Computed values

a-InGaZnO<sub>4</sub> cooled at a rate of 270 × 10¹² K/s, O atom (bonded to 2 In, 1 Ga and 1 Zn at 1.81 to 2.45 Å), no defects, quench #5 by r²SCAN with semicore states (remark: such values missed their lab check; a learned potential made the glass) → ¹⁷O quadrupole coupling constant (C_Q) 2.46 MHz